r2SCAN predicts that silver tin antimonide (Ag3SnSb) (space group P2_1/m, #11) has an ε1 at 633 nm of -18 and an imaginary part of the dielectric function at 633 nm of 19.
r2SCAN gives titanium mercury gallium nitride (Ti4HgGaN2) (space group P-6m2, #187) a Fermi-level DOS projected onto Ti 3d orbitals (per eV per Ti atom) of 0.80, a Fermi-level DOS projected onto Hg 5d orbitals (per eV per Hg atom) of 0.028, a Fermi-level DOS projected onto Ga 4s orbitals (per eV per Ga atom) of 0.007, a Fermi-level DOS projected onto Ga 4p orbitals (per eV per Ga atom) of 0.061 and a Fermi-level DOS projected onto N 2p orbitals (per eV per N atom) of 0.021.